Relaxed structures from a DFT study of these cases:
- the reaction NH2(surface) + HBr(g) → Br(surface) + NH3(g) on β-Si3N4(10-10) with 4.5 NH2 and 4.5 NH per nm², after replacing 0.8 NH2 per nm² by Br
- the reaction NH2(surface) + 1/2 Br2(g) → Br(surface) + 1/2 N2(g) + H2(g) on β-Si3N4(10-10) with 4.5 NH2 and 4.5 NH per nm², after replacing 0.8 NH2 per nm² by Br
- the reaction NH2(surface) + HBr(g) → Br(surface) + NH3(g) on β-Si3N4(10-10) with 4.5 NH2 and 4.5 NH per nm², after replacing 1.5 NH2 per nm² by Br
- the reaction NH2(surface) + 1/2 Br2(g) → Br(surface) + 1/2 N2(g) + H2(g) on β-Si3N4(10-10) with 4.5 NH2 and 4.5 NH per nm², after replacing 1.5 NH2 per nm² by Br
- the reaction NH2(surface) + HBr(g) → Br(surface) + NH3(g) on β-Si3N4(10-10) with 4.5 NH2 and 4.5 NH per nm², after replacing 3.0 NH2 per nm² by Br
- the reaction NH2(surface) + 1/2 Br2(g) → Br(surface) + 1/2 N2(g) + H2(g) on β-Si3N4(10-10) with 4.5 NH2 and 4.5 NH per nm², after replacing 3.0 NH2 per nm² by Br
- the reaction NH2(surface) + HBr(g) → Br(surface) + NH3(g) on β-Si3N4(10-10) with 4.5 NH2 and 4.5 NH per nm², after replacing 4.5 NH2 per nm² by Br
- the reaction NH2(surface) + 1/2 Br2(g) → Br(surface) + 1/2 N2(g) + H2(g) on β-Si3N4(10-10) with 4.5 NH2 and 4.5 NH per nm², after replacing 4.5 NH2 per nm² by Br

They can include metastable forms and reference structures, such as a clean host or a free molecule. Learned potentials proposed many of the starting structures, and made any amorphous part.

The surface at one coverage (BrH28N53Si36), relaxed in r2SCAN+rVV10 with the first 48 atoms held:
118
Lattice="11.5584 0 0 -1.5723 11.451 0 0 0 29" pbc="T T F"
H 10.957 0.417 2
H 8.768 2.325 2
H 6.58 4.234 2
H 4.391 6.142 2
H 2.203 8.051 2
H 0.014 9.96 2
H 4.838 0.961 3.159
H 2.649 2.869 3.159
H 0.461 4.778 3.159
H 9.831 6.686 3.159
H 7.642 8.595 3.159
H 5.454 10.504 3.159
Si 10.872 0.317 3.477
Si 8.683 2.225 3.477
Si 6.495 4.134 3.477
Si 4.306 6.042 3.477
Si 2.118 7.951 3.477
Si -0.071 9.859 3.477
N 5.232 0.477 3.955
N 9.247 0.663 3.975
N 3.044 2.386 3.955
N 7.058 2.571 3.975
N 0.855 4.294 3.955
N 4.87 4.48 3.975
N 10.225 6.203 3.955
N 2.681 6.388 3.975
N 8.037 8.111 3.955
N 0.493 8.297 3.975
N 5.848 10.02 3.955
N 9.863 10.205 3.975
N 0.355 1.511 4.179
N 9.725 3.42 4.179
N 7.536 5.328 4.179
N 5.348 7.237 4.179
N 3.159 9.145 4.179
N 0.971 11.054 4.179
Si 1.998 1.187 4.629
Si -0.191 3.095 4.629
Si 9.18 5.003 4.629
Si 6.991 6.912 4.629
Si 4.803 8.82 4.629
Si 2.614 10.729 4.629
Si 6.138 1.516 4.997
Si 3.95 3.425 4.997
Si 1.761 5.333 4.997
Si -0.427 7.242 4.997
Si 8.943 9.15 4.997
Si 6.754 11.059 4.997
N 7.25 0.604 5.947
N 5.071 2.509 5.947
N 2.874 4.416 5.946
N 10.052 8.231 5.948
N 7.866 10.138 5.943
N 0.686 6.323 5.951
N 2.129 1.281 6.354
N -0.067 3.182 6.357
N 9.299 5.083 6.361
N 7.113 6.995 6.357
N 4.928 8.906 6.355
N 2.744 10.821 6.352
Si 3.238 0.348 7.302
Si 1.055 2.263 7.306
Si 10.431 4.174 7.308
Si 8.235 6.085 7.307
Si 6.038 7.981 7.31
Si 3.848 9.886 7.305
Si 7.369 0.709 7.671
Si 5.177 2.626 7.671
Si 2.991 4.553 7.674
Si 0.819 6.457 7.683
Si 10.178 8.361 7.678
Si 7.99 10.256 7.668
N 9 0.382 8.127
N 4.628 4.195 8.132
N 6.823 2.294 8.179
N 2.456 6.127 8.162
N 0.249 8.028 8.153
N 9.621 9.938 8.155
N 4.146 1.414 8.309
N 1.955 3.334 8.3
N -0.233 5.243 8.303
N 9.131 7.15 8.306
N 2.944 8.855 8.348
N 6.94 9.057 8.297
N 0.764 10.76 8.343
N 4.748 10.963 8.306
N 0.152 1.223 8.358
N 9.524 3.119 8.37
N 7.322 5.039 8.367
N 5.146 6.943 8.368
Si 10.079 1.528 8.822
Si 7.9 3.484 8.789
Si 5.67 5.375 8.828
Si 1.327 9.194 8.842
Si -0.852 11.101 8.846
Si 3.524 7.315 8.896
H 4.521 0.948 9.125
H 2.27 2.92 9.167
H 0.055 4.844 9.187
H 9.436 6.741 9.179
H 7.22 8.666 9.187
H 5.073 10.525 9.159
N 9.997 1.186 10.509
N 5.421 5.205 10.522
N 1.286 8.977 10.548
N 3.54 7.319 10.602
N -0.862 10.876 10.557
H 5.304 4.257 10.846
H 9.062 1.048 10.865
H 4.011 6.509 10.989
H 2.638 7.481 11.028
H 0.389 9.218 10.956
H 9.816 11.181 10.961
H -0.104 11.345 11.038
H 10.455 1.849 11.122
Br 7.875 3.403 11.091
H 6.095 5.655 11.128
H 2.026 9.442 11.06

The surface at one coverage (Br2H26N52Si36), relaxed in r2SCAN+rVV10 with the first 48 atoms held:
116
Lattice="11.5584 0 0 -1.5723 11.451 0 0 0 29" pbc="T T F"
H 10.957 0.417 2
H 8.768 2.325 2
H 6.58 4.234 2
H 4.391 6.142 2
H 2.203 8.051 2
H 0.014 9.96 2
H 4.838 0.961 3.159
H 2.649 2.869 3.159
H 0.461 4.778 3.159
H 9.831 6.686 3.159
H 7.642 8.595 3.159
H 5.454 10.504 3.159
Si 10.872 0.317 3.477
Si 8.683 2.225 3.477
Si 6.495 4.134 3.477
Si 4.306 6.042 3.477
Si 2.118 7.951 3.477
Si -0.071 9.859 3.477
N 5.232 0.477 3.955
N 9.247 0.663 3.975
N 3.044 2.386 3.955
N 7.058 2.571 3.975
N 0.855 4.294 3.955
N 4.87 4.48 3.975
N 10.225 6.203 3.955
N 2.681 6.388 3.975
N 8.037 8.111 3.955
N 0.493 8.297 3.975
N 5.848 10.02 3.955
N 9.863 10.205 3.975
N 0.355 1.511 4.179
N 9.725 3.42 4.179
N 7.536 5.328 4.179
N 5.348 7.237 4.179
N 3.159 9.145 4.179
N 0.971 11.054 4.179
Si 1.998 1.187 4.629
Si -0.191 3.095 4.629
Si 9.18 5.003 4.629
Si 6.991 6.912 4.629
Si 4.803 8.82 4.629
Si 2.614 10.729 4.629
Si 6.138 1.516 4.997
Si 3.95 3.425 4.997
Si 1.761 5.333 4.997
Si -0.427 7.242 4.997
Si 8.943 9.15 4.997
Si 6.754 11.059 4.997
N 7.25 0.598 5.948
N 5.063 2.502 5.946
N 10.047 8.232 5.941
N 7.872 10.139 5.948
N 2.871 4.423 5.952
N 0.695 6.321 5.95
N 2.12 1.274 6.359
N -0.066 3.184 6.355
N 9.305 5.094 6.354
N 7.117 7.005 6.351
N 4.927 8.913 6.356
N 2.736 10.817 6.356
Si 3.249 0.363 7.309
Si 1.055 2.274 7.306
Si 10.421 4.173 7.31
Si 8.23 6.079 7.305
Si 6.051 7.991 7.301
Si 3.868 9.915 7.306
Si 7.38 0.746 7.677
Si 5.206 2.632 7.675
Si 3.001 4.547 7.679
Si 0.815 6.452 7.679
Si 10.176 8.354 7.661
Si 7.989 10.267 7.673
N 9.017 0.388 8.127
N 4.63 4.205 8.115
N 0.254 8.034 8.076
N 6.844 2.322 8.168
N 2.46 6.133 8.219
N 9.636 9.939 8.179
N 4.149 1.43 8.3
N 1.952 3.343 8.301
N -0.228 5.247 8.294
N 5.145 6.94 8.344
N 9.133 7.157 8.293
N 6.95 9.059 8.298
N 4.765 10.983 8.295
N 0.147 1.234 8.37
N 9.531 3.136 8.365
N 7.324 5.056 8.355
N 2.957 8.882 8.37
N 0.773 10.765 8.367
Si 10.054 1.568 8.829
Si 5.696 5.358 8.815
Si 3.543 7.334 8.836
Si 1.307 9.169 8.82
Si -0.847 11.131 8.803
Si 7.913 3.514 8.907
H 4.404 1.054 9.203
H 2.206 2.963 9.203
H -0.024 4.906 9.223
H 9.368 6.785 9.204
H 7.199 8.681 9.202
H 4.981 10.632 9.218
N 9.792 1.39 10.518
N 5.569 5.021 10.494
N 1.142 8.752 10.453
N 7.965 3.548 10.607
H 9.665 0.441 10.835
H 4.632 4.838 10.824
H 0.219 8.524 10.783
H 8.412 2.737 11.016
H 7.083 3.779 11.044
H 10.46 1.832 11.136
H 5.99 5.687 11.128
Br 3.767 7.452 11.115
Br -0.847 11.077 11.094
H 1.665 9.211 11.182

The surface at one coverage (Br4H22N50Si36), relaxed in r2SCAN+rVV10 with the first 48 atoms held:
112
Lattice="11.5584 0 0 -1.5723 11.451 0 0 0 29" pbc="T T F"
H 10.957 0.417 2
H 8.768 2.325 2
H 6.58 4.234 2
H 4.391 6.142 2
H 2.203 8.051 2
H 0.014 9.96 2
H 4.838 0.961 3.159
H 2.649 2.869 3.159
H 0.461 4.778 3.159
H 9.831 6.686 3.159
H 7.642 8.595 3.159
H 5.454 10.504 3.159
Si 10.872 0.317 3.477
Si 8.683 2.225 3.477
Si 6.495 4.134 3.477
Si 4.306 6.042 3.477
Si 2.118 7.951 3.477
Si -0.071 9.859 3.477
N 5.232 0.477 3.955
N 9.247 0.663 3.975
N 3.044 2.386 3.955
N 7.058 2.571 3.975
N 0.855 4.294 3.955
N 4.87 4.48 3.975
N 10.225 6.203 3.955
N 2.681 6.388 3.975
N 8.037 8.111 3.955
N 0.493 8.297 3.975
N 5.848 10.02 3.955
N 9.863 10.205 3.975
N 0.355 1.511 4.179
N 9.725 3.42 4.179
N 7.536 5.328 4.179
N 5.348 7.237 4.179
N 3.159 9.145 4.179
N 0.971 11.054 4.179
Si 1.998 1.187 4.629
Si -0.191 3.095 4.629
Si 9.18 5.003 4.629
Si 6.991 6.912 4.629
Si 4.803 8.82 4.629
Si 2.614 10.729 4.629
Si 6.138 1.516 4.997
Si 3.95 3.425 4.997
Si 1.761 5.333 4.997
Si -0.427 7.242 4.997
Si 8.943 9.15 4.997
Si 6.754 11.059 4.997
N 5.051 2.504 5.944
N 0.681 6.326 5.946
N 10.062 8.22 5.943
N 7.264 0.593 5.957
N 2.882 4.407 5.953
N 7.863 10.152 5.952
N -0.056 3.202 6.348
N 9.31 5.125 6.342
N 2.117 1.275 6.356
N 7.115 7.017 6.354
N 4.926 8.918 6.354
N 2.725 10.822 6.363
Si 3.246 0.377 7.316
Si 1.07 2.29 7.299
Si 10.438 4.213 7.282
Si 8.245 6.103 7.304
Si 6.065 8.021 7.309
Si 3.87 9.915 7.308
Si 7.394 0.742 7.691
Si 5.187 2.653 7.666
Si 3.011 4.556 7.682
Si 0.823 6.468 7.668
Si 10.197 8.364 7.663
Si 8.007 10.304 7.679
N 9.664 9.962 8.02
N 6.821 2.322 8.058
N 2.461 6.143 8.072
N 4.659 4.24 8.204
N 0.286 8.056 8.192
N 9.05 0.438 8.259
N 0.158 1.233 8.34
N 4.149 1.448 8.287
N 9.504 3.173 8.287
N 1.968 3.349 8.29
N -0.219 5.266 8.281
N 9.152 7.171 8.287
N 6.972 9.094 8.287
N 4.782 10.98 8.29
N 7.346 5.05 8.351
N 5.167 6.991 8.388
N 2.975 8.867 8.363
N 0.764 10.801 8.415
Si 7.879 3.455 8.791
Si 5.741 5.433 8.849
Si 3.514 7.274 8.826
Si 1.366 9.238 8.848
Si -0.896 11.109 8.778
Si 10.125 1.68 8.856
H 4.11 1.302 9.286
H 1.936 3.182 9.286
H -0.207 5.049 9.268
H 9.179 6.975 9.278
H 6.985 8.907 9.28
H 4.822 10.761 9.275
N 7.757 2.951 10.41
N 3.357 6.836 10.453
H 6.831 2.715 10.734
H 2.436 6.613 10.794
Br -1.447 10.659 10.909
Br 10.643 2.301 11.018
Br 5.959 5.44 11.114
Br 1.515 9.268 11.102
H 8.274 3.398 11.15
H 3.892 7.282 11.182

The surface at one coverage (Br6H18N48Si36), relaxed in r2SCAN+rVV10 with the first 48 atoms held:
108
Lattice="11.5584 0 0 -1.5723 11.451 0 0 0 29" pbc="T T F"
H 10.957 0.417 2
H 8.768 2.325 2
H 6.58 4.234 2
H 4.391 6.142 2
H 2.203 8.051 2
H 0.014 9.96 2
H 4.838 0.961 3.159
H 2.649 2.869 3.159
H 0.461 4.778 3.159
H 9.831 6.686 3.159
H 7.642 8.595 3.159
H 5.454 10.504 3.159
Si 10.872 0.317 3.477
Si 8.683 2.225 3.477
Si 6.495 4.134 3.477
Si 4.306 6.042 3.477
Si 2.118 7.951 3.477
Si -0.071 9.859 3.477
N 5.232 0.477 3.955
N 9.247 0.663 3.975
N 3.044 2.386 3.955
N 7.058 2.571 3.975
N 0.855 4.294 3.955
N 4.87 4.48 3.975
N 10.225 6.203 3.955
N 2.681 6.388 3.975
N 8.037 8.111 3.955
N 0.493 8.297 3.975
N 5.848 10.02 3.955
N 9.863 10.205 3.975
N 0.355 1.511 4.179
N 9.725 3.42 4.179
N 7.536 5.328 4.179
N 5.348 7.237 4.179
N 3.159 9.145 4.179
N 0.971 11.054 4.179
Si 1.998 1.187 4.629
Si -0.191 3.095 4.629
Si 9.18 5.003 4.629
Si 6.991 6.912 4.629
Si 4.803 8.82 4.629
Si 2.614 10.729 4.629
Si 6.138 1.516 4.997
Si 3.95 3.425 4.997
Si 1.761 5.333 4.997
Si -0.427 7.242 4.997
Si 8.943 9.15 4.997
Si 6.754 11.059 4.997
N 7.24 0.601 5.949
N 5.073 2.493 5.948
N 2.864 4.418 5.949
N 0.696 6.31 5.948
N 10.045 8.236 5.95
N 7.878 10.127 5.948
N -0.064 3.211 6.349
N 7.117 7.027 6.349
N 2.741 10.844 6.349
N 2.118 1.294 6.356
N 9.299 5.111 6.357
N 4.922 8.928 6.357
Si 3.262 0.393 7.302
Si 1.065 2.309 7.302
Si 10.444 4.21 7.302
Si 8.247 6.125 7.303
Si 6.067 8.027 7.303
Si 3.87 9.942 7.303
Si 7.385 0.753 7.674
Si 5.214 2.648 7.674
Si 3.008 4.57 7.674
Si 0.837 6.465 7.673
Si 10.19 8.387 7.675
Si 8.019 10.282 7.674
N 9.042 0.427 7.998
N 4.665 4.244 7.998
N 0.289 8.06 7.998
N 6.864 2.346 8.236
N 2.488 6.163 8.235
N 9.669 9.98 8.237
N 0.13 1.268 8.339
N 4.169 1.45 8.29
N 9.534 3.149 8.342
N 1.976 3.361 8.291
N 7.312 5.086 8.342
N -0.208 5.267 8.29
N 5.157 6.967 8.344
N 9.157 7.179 8.291
N 2.935 8.903 8.342
N 6.974 9.084 8.29
N 0.78 10.783 8.341
N 4.78 10.996 8.291
Si 10.049 1.565 8.756
Si 5.672 5.383 8.758
Si 1.295 9.2 8.757
Si 7.942 3.567 8.864
Si 3.564 7.384 8.865
Si -0.811 11.203 8.864
H 4.116 1.313 9.291
H 1.922 3.222 9.291
H -0.262 5.131 9.291
H 9.104 7.04 9.292
H 6.924 8.946 9.291
H 4.727 10.857 9.292
Br 9.561 0.992 10.874
Br 5.183 4.81 10.874
Br 0.799 8.633 10.874
Br 1.176 0.221 11.039
Br 8.351 4.026 11.041
Br 3.966 7.839 11.043
